- Al2Au7Cu (space group I4/mmm, #139): r2SCAN (remark: metallic, and in good metals electrons carry most of the heat) bulk modulus divided by modulus of rigidity 6.77, longitudinal sound velocity 3.30 km/s, transverse elastic wave velocity vt 1.16 km/s, mean sound speed 1.32 km/s, Debye temp. 151 K, κL,min 0.46 W/m-K
- Mg3Rh4Sb (space group R-3m): r2SCAN (remark: metallic, and in good metals electrons carry most of the heat) bulk modulus divided by modulus of rigidity 1.74, longitudinal sound velocity 5.58 km/s, transverse elastic wave velocity vt 3.18 km/s, mean sound speed 3.54 km/s, Debye temp. 426 K, κL,min 1.1 W/m-K
- C12H10Br2N2Zn (space group P-1, #2): r2SCAN+rVV10 bulk modulus divided by modulus of rigidity 2.92, longitudinal sound velocity 2.98 km/s, transverse elastic wave velocity vt 1.45 km/s, mean sound speed 1.63 km/s, Debye temp. 213 K, κL,min 0.64 W/m-K
- Mn3Nb2Zr (space group P4/mmm, #123): r2SCAN (remark: metallic, and in good metals electrons carry most of the heat) bulk modulus divided by modulus of rigidity 2.54, longitudinal sound velocity 4.36 km/s, transverse elastic wave velocity vt 2.21 km/s, mean sound speed 2.48 km/s, Debye temp. 289 K, κL,min 0.75 W/m-K
- InPS4 (space group P-1): r2SCAN+rVV10 bulk modulus divided by modulus of rigidity 1.72, longitudinal sound velocity 3.33 km/s, transverse elastic wave velocity vt 1.91 km/s, mean sound speed 2.12 km/s, Debye temp. 221 K, κL,min 0.49 W/m-K
- InLa6Te5 (space group C2/m, #12): r2SCAN+rVV10 (remark: metallic, and in good metals electrons carry most of the heat) bulk modulus divided by modulus of rigidity 1.97, longitudinal sound velocity 3.83 km/s, transverse elastic wave velocity vt 2.11 km/s, mean sound speed 2.35 km/s, Debye temp. 215 K, κL,min 0.43 W/m-K
- FeMnCuTe3 (space group P21/m, #11): r2SCAN+rVV10 (remark: metallic, and in good metals electrons carry most of the heat) bulk modulus divided by modulus of rigidity 1.76, longitudinal sound velocity 2.67 km/s, transverse elastic wave velocity vt 1.52 km/s, mean sound speed 1.69 km/s, Debye temp. 174 K, κL,min 0.38 W/m-K
- MgK2GeSe4 (space group I-42m, #121): r2SCAN+rVV10 bulk modulus divided by modulus of rigidity 1.65, longitudinal sound velocity 3.59 km/s, transverse elastic wave velocity vt 2.08 km/s, mean sound speed 2.30 km/s, Debye temp. 231 K, κL,min 0.49 W/m-K
- Ag7Yb2 (space group Cmcm, #63): r2SCAN (remark: metallic, and in good metals electrons carry most of the heat) bulk modulus divided by modulus of rigidity 2.60, longitudinal sound velocity 3.43 km/s, transverse elastic wave velocity vt 1.73 km/s, mean sound speed 1.94 km/s, Debye temp. 212 K, κL,min 0.52 W/m-K
- CoFeP2 (space group P21/m, #11): r2SCAN (remark: metallic, and in good metals electrons carry most of the heat) bulk modulus divided by modulus of rigidity 1.51, longitudinal sound velocity 7.86 km/s, transverse elastic wave velocity vt 4.66 km/s, mean sound speed 5.16 km/s, Debye temp. 687 K, κL,min 1.9 W/m-K
- Sn13Ni4Yb7 (space group P4/m, #83): r2SCAN (remark: metallic, and in good metals electrons carry most of the heat) bulk modulus divided by modulus of rigidity 1.97, longitudinal sound velocity 3.59 km/s, transverse elastic wave velocity vt 1.98 km/s, mean sound speed 2.20 km/s, Debye temp. 230 K, κL,min 0.51 W/m-K
- Ni3MnNb2 (space group P63/mmc, #194): r2SCAN (remark: metallic, and in good metals electrons carry most of the heat) bulk modulus divided by modulus of rigidity 1.89, longitudinal sound velocity 6.19 km/s, transverse elastic wave velocity vt 3.45 km/s, mean sound speed 3.84 km/s, Debye temp. 484 K, κL,min 1.3 W/m-K
- BiRu2O6 (space group P-31m): r2SCAN bulk modulus divided by modulus of rigidity 2.30, longitudinal sound velocity 5.61 km/s, transverse elastic wave velocity vt 2.94 km/s, mean sound speed 3.29 km/s, Debye temp. 419 K, κL,min 1.2 W/m-K
- Ca2TeF2 (space group I4/mmm): r2SCAN bulk modulus divided by modulus of rigidity 1.89, longitudinal sound velocity 4.92 km/s, transverse elastic wave velocity vt 2.74 km/s, mean sound speed 3.05 km/s, Debye temp. 337 K, κL,min 0.80 W/m-K
- Pb3InZr5 (space group P63/mcm, #193): r2SCAN (remark: metallic, and in good metals electrons carry most of the heat) bulk modulus divided by modulus of rigidity 1.70, longitudinal sound velocity 4.39 km/s, transverse elastic wave velocity vt 2.52 km/s, mean sound speed 2.80 km/s, Debye temp. 293 K, κL,min 0.65 W/m-K
- Mn5Co (space group Cmmm): r2SCAN (remark: metallic, and in good metals electrons carry most of the heat) bulk modulus divided by modulus of rigidity 1.50, longitudinal sound velocity 5.11 km/s, transverse elastic wave velocity vt 3.04 km/s, mean sound speed 3.36 km/s, Debye temp. 420 K, κL,min 1.1 W/m-K